DFT results

transition-state theory on ωB97M-V//PBE0-D3(BJ) predicts that the gas-phase reaction InCp + HF → InF + CpH (remark: not checked against measurements; the barrier from the reactants' complex may be much higher) has a log10 of the rate per molecule in s⁻¹ under 100 Pa of the co-reactant (200 °C) of 0.7, a log10 of the rate per molecule in s⁻¹ under 100 Pa of the co-reactant (300 °C) of 1.2 and a log10 of the rate per molecule in s⁻¹ under 100 Pa of the co-reactant (400 °C) of 1.5.
transition-state theory on ωB97M(2)//PBE0-D3(BJ) predicts that the gas-phase reaction Si(OH)(OtBu)3 + H2O → Si(OH)2(OtBu)2 + tBuOH (remark: not checked against measurements; the barrier from the reactants' complex may be much higher) has a log10 of the rate per molecule in s⁻¹ under 100 Pa of the co-reactant (200 °C) of -11.2, a log10 of the rate per molecule in s⁻¹ under 100 Pa of the co-reactant (300 °C) of -9.0 and a log10 of the rate per molecule in s⁻¹ under 100 Pa of the co-reactant (400 °C) of -7.5.
transition-state theory on PBE0-D3(BJ) predicts that the gas-phase reaction Ir(MeCp)(chd) + NH3 → Ir(NH2)(chd) + MeCpH (chd: 1,3-cyclohexadiene) (remark: not checked against measurements; the saddle lies below the separated products; the barrier from the reactants' complex may be much higher) has a log10 of the rate per molecule in s⁻¹ under 100 Pa of the co-reactant (200 °C) of -14.8, a log10 of the rate per molecule in s⁻¹ under 100 Pa of the co-reactant (300 °C) of -11.9 and a log10 of the rate per molecule in s⁻¹ under 100 Pa of the co-reactant (400 °C) of -9.8.
transition-state theory on r²SCAN-D4//PBE0-D3(BJ) gives the gas-phase reaction Zr(MeCp)2Me(OMe) + HF → Zr(MeCp)MeF(OMe) + MeCpH (remark: not checked against measurements; the barrier from the reactants' complex may be much higher) a log10 of the rate per molecule in s⁻¹ under 100 Pa of the co-reactant (200 °C) of -0.6, a log10 of the rate per molecule in s⁻¹ under 100 Pa of the co-reactant (300 °C) of 0.0 and a log10 of the rate per molecule in s⁻¹ under 100 Pa of the co-reactant (400 °C) of 0.3.
transition-state theory on PBE0-D3(BJ) gives the gas-phase reaction AlH3 + HF → AlH2F + H2 (remark: not checked against measurements; the reactants first form a complex; the barrier from the reactants' complex may be much higher; at the collision or kT/h limit) a log10 of the rate per molecule in s⁻¹ under 100 Pa of the co-reactant (200 °C) of 7.0 and a log10 of the rate per molecule in s⁻¹ under 100 Pa of the co-reactant (300 °C) of 7.0.
transition-state theory on CCSD(T)//PBE0-D3(BJ) predicts that the gas-phase reaction BCl3 + NH3 → BCl2(NH2) + HCl (remark: not checked against measurements; the barrier from the reactants' complex may be much higher) has a log10 of the rate per molecule in s⁻¹ under 100 Pa of the co-reactant (200 °C) of 0.0, a log10 of the rate per molecule in s⁻¹ under 100 Pa of the co-reactant (300 °C) of 0.5 and a log10 of the rate per molecule in s⁻¹ under 100 Pa of the co-reactant (400 °C) of 0.9.
transition-state theory on PBE0-D3(BJ)//ωB97M-V gives the gas-phase reaction Ru(acac)2(cod) + H2 → RuH(acac)(cod) + Hacac (acac: acetylacetonato, cod: 1,5-cyclooctadiene) (remark: not checked against measurements; oxidative addition wasn't searched) a log10 of the rate per molecule in s⁻¹ under 100 Pa of the co-reactant (200 °C) of -4.3, a log10 of the rate per molecule in s⁻¹ under 100 Pa of the co-reactant (300 °C) of -2.8 and a log10 of the rate per molecule in s⁻¹ under 100 Pa of the co-reactant (400 °C) of -1.8.
transition-state theory on ωB97M(2)//PBE0-D3(BJ) predicts that the gas-phase reaction ZrI4 + NH3 → ZrI3(NH2) + HI (remark: not checked against measurements; the barrier from the reactants' complex may be much higher) has a log10 of the rate per molecule in s⁻¹ under 100 Pa of the co-reactant (200 °C) of -6.0, a log10 of the rate per molecule in s⁻¹ under 100 Pa of the co-reactant (300 °C) of -4.3 and a log10 of the rate per molecule in s⁻¹ under 100 Pa of the co-reactant (400 °C) of -3.1.
transition-state theory on r²SCAN-D4//PBE0-D3(BJ) predicts that the gas-phase reaction SiMe3(NMe2) + H2O → SiMe2(NMe2)(OH) + CH4 (remark: not checked against measurements; the barrier from the reactants' complex may be much higher) has a log10 of the rate per molecule in s⁻¹ under 100 Pa of the co-reactant (200 °C) of -17.0, a log10 of the rate per molecule in s⁻¹ under 100 Pa of the co-reactant (300 °C) of -13.8 and a log10 of the rate per molecule in s⁻¹ under 100 Pa of the co-reactant (400 °C) of -11.4.
transition-state theory on ωB97M-V//PBE0-D3(BJ) gives the gas-phase reaction MoMe6 + H2O → MoMe5(OH) + CH4 (remark: not checked against measurements; the barrier from the reactants' complex may be much higher) a log10 of the rate per molecule in s⁻¹ under 100 Pa of the co-reactant (200 °C) of -4.3, a log10 of the rate per molecule in s⁻¹ under 100 Pa of the co-reactant (300 °C) of -3.2 and a log10 of the rate per molecule in s⁻¹ under 100 Pa of the co-reactant (400 °C) of -2.4.
transition-state theory on CCSD(T)//PBE0-D3(BJ) predicts that the gas-phase reaction Ir(hfac)(C2H4)2 + H2 → IrH(C2H4)2 + Hhfac (hfac: hexafluoroacetylacetonato) (remark: not checked against measurements; the saddle lies below the separated products; oxidative addition wasn't searched) has a log10 of the rate per molecule in s⁻¹ under 100 Pa of the co-reactant (200 °C) of -8.1, a log10 of the rate per molecule in s⁻¹ under 100 Pa of the co-reactant (300 °C) of -5.9 and a log10 of the rate per molecule in s⁻¹ under 100 Pa of the co-reactant (400 °C) of -4.3.
transition-state theory on r²SCAN-D4//PBE0-D3(BJ) predicts that the gas-phase reaction NiBr2 + H2 → NiHBr + HBr (remark: not checked against measurements; the saddle lies below the separated products; the program warned about an electronic state; oxidative addition wasn't searched) has a log10 of the rate per molecule in s⁻¹ under 100 Pa of the co-reactant (200 °C) of -8.8, a log10 of the rate per molecule in s⁻¹ under 100 Pa of the co-reactant (300 °C) of -5.7 and a log10 of the rate per molecule in s⁻¹ under 100 Pa of the co-reactant (400 °C) of -3.5.
transition-state theory on ωB97M(2)//PBE0-D3(BJ) predicts that the gas-phase reaction Si2Cl6 + HF → Si(SiCl3)FCl2 + HCl (remark: not checked against measurements; the barrier from the reactants' complex may be much higher) has a log10 of the rate per molecule in s⁻¹ under 100 Pa of the co-reactant (200 °C) of -8.8, a log10 of the rate per molecule in s⁻¹ under 100 Pa of the co-reactant (300 °C) of -6.7 and a log10 of the rate per molecule in s⁻¹ under 100 Pa of the co-reactant (400 °C) of -5.2.
transition-state theory on CCSD(T)//PBE0-D3(BJ) gives the gas-phase reaction Sn(tBu)(NMe2)3 + H2O → Sn(NMe2)3(OH) + isobutane (remark: not checked against measurements; the barrier from the reactants' complex may be much higher) a log10 of the rate per molecule in s⁻¹ under 100 Pa of the co-reactant (200 °C) of -15.8, a log10 of the rate per molecule in s⁻¹ under 100 Pa of the co-reactant (300 °C) of -12.7 and a log10 of the rate per molecule in s⁻¹ under 100 Pa of the co-reactant (400 °C) of -10.4.
transition-state theory on r²SCAN-D4//PBE0-D3(BJ) predicts that the gas-phase reaction SiCl4 + H2S → SiCl3(SH) + HCl (remark: not checked against measurements; the barrier from the reactants' complex may be much higher) has a log10 of the rate per molecule in s⁻¹ under 100 Pa of the co-reactant (200 °C) of -12.6, a log10 of the rate per molecule in s⁻¹ under 100 Pa of the co-reactant (300 °C) of -9.8 and a log10 of the rate per molecule in s⁻¹ under 100 Pa of the co-reactant (400 °C) of -7.9.
transition-state theory on r²SCAN-D4//PBE0-D3(BJ) predicts that the gas-phase reaction Co(MeCp)(cod) + NH3 → Co(NH2)(cod) + MeCpH (cod: 1,5-cyclooctadiene) (remark: not checked against measurements; the saddle lies below the separated products; a ground state's spin is unsure; the products need a change of spin; the barrier from the reactants' complex may be much higher) has a log10 of the rate per molecule in s⁻¹ under 100 Pa of the co-reactant (200 °C) of -18.9, a log10 of the rate per molecule in s⁻¹ under 100 Pa of the co-reactant (300 °C) of -15.1 and a log10 of the rate per molecule in s⁻¹ under 100 Pa of the co-reactant (400 °C) of -12.4.